Calculated properties

Calculations on hexagonal InPdTi (P-62m, #189) with BEEF-vdW yield a formation energy of -0.4 eV/atom.
With DFT (PBEsol), we obtain for monoclinic CdMgSSe (Pm, #6) a formation energy of -1.0 eV/atom.
Calculations on rhombohedral Sn4AgPd2 (R-3m, #166) with r2SCAN meta-GGA yield a formation energy of -0.3 eV/atom.
With rev-vdW-DF2, we obtain for a 2D slab of monoclinic SrGe2I6 (C2/m, #12) (thickness 1 layer) a formation energy of -1.0 eV/atom.
With HSE06 hybrid DFT, we obtain for orthorhombic Pd4Co2Fe2As3P (Fmm2, #42) a formation energy of -0.1 eV/atom.
With r2SCAN+D3(BJ), we obtain for SnPtS2Te2 (P3m1) a formation energy of -0.5 eV/atom.
With WC, we obtain for monoclinic InLuTeSe (Cm, #8) (remark: doubtful: it includes the strain energy of another functional's geometry) a formation energy of -1.1 eV/atom.
Calculations on monoclinic Sn2VSe6 (C2/m, #12) with rev-vdW-DF2 yield a formation energy of -0.4 eV/atom.
Calculations on orthorhombic GaAgTeSe (I2_12_12_1, #24) with DFT-LDA yield a formation energy of -0.3 eV/atom.
Calculations on rhombohedral Co3Fe6Y2Lu (R-3m, #166) with SevenNet-0 (machine-learned potential) yield a formation energy of -0.2 eV/atom.
With r2SCAN meta-GGA, we obtain for tetragonal CoTi4Zr (P4/mmm, #123) a formation energy of -0.1 eV/atom.
With r2SCAN meta-GGA, we obtain for orthorhombic Hf2O (Pnnm, #58) a formation energy of -1.9 eV/atom.
Calculations on monoclinic Zn3Cd4MgS8 (Cm, #8) with r2SCAN+D3(BJ)-ATM (remark: doubtful: it includes the strain energy of another functional's geometry) yield a formation energy of -1.0 eV/atom.
With SCAN, we obtain for monoclinic Ba4C4BrCl (C2, #5) (remark: doubtful: it includes the strain energy of another functional's geometry) a formation energy of -1.0 eV/atom.
With SG4, we obtain for cubic Sn4Ir4Ca3 (I-43m, #217) (remark: doubtful: it includes the strain energy of another functional's geometry) a formation energy of -0.5 eV/atom.
With DFT (PBEsol), we obtain for rhombohedral Fe2La3Sb3O14 (R-3m, #166) a formation energy of -2.2 eV/atom.